| crystal | symmetry | functional | valence-band-edge spin splitting calculated with r²SCAN [meV] | r2SCAN-calculated Rashba SOC parameter α of the VB edge [eV Å] | r²SCAN spin-splitting energy ΔE at the CBM [meV] | CBM Rashba splitting parameter calculated with r²SCAN [eV Å] | valence-band-edge valley splitting calculated with r²SCAN [meV] |
|---|---|---|---|---|---|---|---|
| orthorhombic BiTeBr | Pnma, No. 62 | r2SCAN with spin-orbit coupling | 0.000 | 0.00 | 0.000 | 0.00 | 0.000 |
| mixed-valence perovskite AuCsCl3 | - | r2SCAN with spin-orbit coupling | 0.000 | 0.00 | 0.000 | 0.00 | 0.000 |